DFT results

HSE06 run on HfSiO4-on-silicon system with (001) substrate orientation, O atom (bonded to 2 Si at 1.64 to 1.65 Å with an angle of 141°; 4.1 Å from the defect's centre; 0.1 Å into the Si from the interface) at a Si dangling bond (backed by three Si) (charge 0; spin moment 1 μB; 0.7 Å into the Si from the interface) in a stack (remark: one small model of the interface) finished: net charge on O from ground-state IAO population analysis = -0.90 e